{"formula": "InGa3Al2P6", "sg": "P1", "xc": "GFN1-xTB (tight binding)", "volume [Å³ per atom]": 23}
{"formula": "Ta2W2GeSi7", "sg": "Cm", "case": "As_Ge defect, 1 in 4", "xc": "PBE", "density of states within about 0.4 eV of the Fermi level [states/eV per atom]": 0.233}
{"formula": "LiGa3", "sg": "Pm-3m", "xc": "SCAN", "density of states within about 0.2 eV of the Fermi level [states/eV per atom]": 0.310, "mean Fermi velocity [10⁵ m/s]": 13.51}
{"formula": "monoclinic InGaO3", "sg": "C2/m", "case": "(001) slab, 17.7 Å film", "xc": "PBEsol", "surface energy [J/m²]": 1.4}
{"formula": "Ta2MoCo9", "sg": "R3m", "xc": "SevenNet-l3i5 (machine-learned potential)", "bulk modulus [GPa]": 241}
{"formula": "GeSSe", "sg": "P3m1", "case": "2D sheet, 1 layer", "xc": "PBE+D3(BJ)", "remark": "doubtful", "ionization potential [eV]": 5.6}
{"formula": "Fe3Co2Ni3", "sg": "Pm", "xc": "LAK", "remark": "doubtful: it includes the strain energy of another functional's geometry", "energy of mixing from Fe3Co5 and Fe3Ni5 in the Amm2 structure [meV/atom]": -24.70}
{"formula": "CdZn3S2Se2", "sg": "P3m1", "case": "(11-20) slab, 8.0 Å film", "xc": "r2SCAN", "remark": "doubtful: it includes the strain energy of another functional's geometry", "surface energy [J/m²]": 0.3}
{"formula": "ZrAsBr", "sg": "P3m1", "case": "2D sheet, 2 layers", "xc": "LDA", "mean electron effective mass [electron masses]": 1.27}
{"formula": "TaNb2CN2", "sg": "P3m1", "case": "Zr_Nb defect (next to 3 C and 3 N), 1 in 8", "xc": "PBE", "lattice constant a [Å]": 3.004, "lattice constant c [Å]": 8.642, "mean distance from the doped site to its 6 nearest neighbours [Å]": 2.307, "change in volume per atom [%]": 1.181}
{"formula": "vacancy-ordered double perovskite cesium tellurium chloride", "case": "(111) slab, 18.7 Å film", "xc": "HSE06", "electron affinity [eV]": 3.1}
{"formula": "zincblende SiGe", "case": "(110) slab, 3.9 Å film, hydrogen-capped", "xc": "PBE", "remark": "doubtful: it includes the strain energy of another functional's geometry", "surface energy relative to the bulk and H2 molecules [J/m²]": 0.226}
{"formula": "Mn3Co", "sg": "Pm-3m", "xc": "PBEsol", "remark": "doubtful", "volume [Å³ per atom]": 10}
{"formula": "Nb6BiSb", "sg": "Pm-3", "case": "Si_Sb defect, 1 in 4", "xc": "PBEsol", "density of states within about 0.4 eV of the Fermi level [states/eV per atom]": 0.780}
{"formula": "Mo4Se3STe4", "case": "2D sheet", "xc": "Stillinger-Weber (force field)", "remark": "doubtful: the cell and its end members may not have kept one structure", "energy of mixing from MoSTe and MoSeTe as such sheets [meV/atom]": 0.599}
{"formula": "Sb4SeTe5", "case": "neutral Se_Sb defect (next to 1 Se and 5 Te) in a sheet, 20-atom cell", "xc": "PBE", "height between the outermost atoms [Å]": 7.394, "mean outward shift of the defect site's first shell of neighbours [Å]": 0.113, "largest shift of a host atom [Å]": 0.776}
{"formula": "L11 NiCu", "case": "(10-10) slab, 3.6 Å film", "xc": "AM05", "work function [eV]": 4.7}
{"formula": "MgZnO2", "sg": "Pmn21", "case": "Ni_Zn defect, 1 in 8", "xc": "PBE", "substitution energy [eV]": 2.2}
{"formula": "Hf3Zr2S3Se7", "sg": "P3m1", "case": "Br_S defect (site 3 of 3), 1 in 9", "xc": "r2SCAN+D3(BJ)", "lattice constant a [Å]": 3.728, "lattice constant c [Å]": 30.61, "mean distance from the doped site to its 3 nearest neighbours [Å]": 2.834, "change in volume per atom [%]": 0.414}
{"formula": "orthorhombic palladium monogermanide", "case": "(010) slab, 3.5 Å film", "xc": "PBEsol", "density of states within about 0.4 eV of the Fermi level [states/eV per atom]": 0.577}
{"formula": "Cu2TlTe2", "sg": "I4/mmm", "case": "neutral Va_Tl defect, 25-atom cell", "xc": "PBEsol", "density of states within about 0.4 eV of the Fermi level [states/eV per atom]": 0.382}
{"formula": "BaGe5", "sg": "Imma", "case": "(110) surface, 8.4 Å film", "xc": "WC", "work function [eV]": 3.9}
{"formula": "Cr3TaCN3", "sg": "P3m1", "case": "(11-20) slab, 5.5 Å film", "xc": "r2SCAN", "remark": "doubtful", "work function [eV]": 4.1}
{"formula": "CrMo3C2N2", "sg": "P-6m2", "case": "(11-20) slab, 4.2 Å film", "xc": "LDA", "remark": "doubtful", "calculated band gap [eV]": 0.0}
{"formula": "PtPd2", "sg": "I4/mmm", "case": "(001) slab, 5.9 Å film", "xc": "MACE-MPA-0 (machine-learned potential)", "surface energy [J/m²]": 1.6}
{"formula": "WVS2Se2", "sg": "P3m1", "case": "Sb_W defect, 1 in 4", "xc": "PBE+D3(BJ)", "density of states within about 0.4 eV of the Fermi level [states/eV per atom]": 0.464, "spin polarisation near the Fermi level [%]": -16.49, "net spin moment of the cell [μB]": 2.504, "largest spin moment on one atom [μB]": 0.619}
{"formula": "Sc2Ni2Sn", "sg": "P4/mbm", "case": "(100) slab, 10.5 Å film", "xc": "LDA", "work function [eV]": 2.9}
{"formula": "LaCo2B2", "sg": "I4/mmm", "case": "(100) slab, 3.6 Å film", "xc": "PBE", "surface energy [J/m²]": 2.3}
{"formula": "rocksalt potassium fluoride", "case": "(110) slab, 11.3 Å film", "xc": "PBE+D3(BJ)", "remark": "doubtful: it includes the strain energy of another functional's geometry", "surface energy [J/m²]": 0.6}
{"formula": "Ru2Al3", "sg": "I4/mmm", "case": "Ga_Al defect (next to 9 Al and 5 Ru), 6.67% Ga", "xc": "PBE", "lattice constant a [Å]": 3.102, "lattice constant c [Å]": 14.35, "mean distance from the doped site to its 14 nearest neighbours [Å]": 2.794, "change in volume per atom [%]": 0.131}
{"formula": "TiMoSi4", "sg": "F222", "case": "(110) slab, 4.0 Å film", "xc": "MACE-MPA-0 (machine-learned potential)", "surface energy [J/m²]": 1.9}
{"formula": "InGa3AlP2As3", "sg": "Cm", "xc": "PET-OMAD-S (machine-learned potential)", "shear modulus (Hill average) [GPa]": 35.68, "Young's modulus (Hill average) [GPa]": 90.93, "highest zone-centre vibration of the computed cell [cm⁻¹]": 399.4, "energy of mixing from In4AlP2As3 and Ga4AlP2As3 in the Cm structure [meV/atom]": 5.357, "Poisson's ratio (Hill average)": 0.274, "Vickers hardness (empirical estimate) [GPa]": 5.388}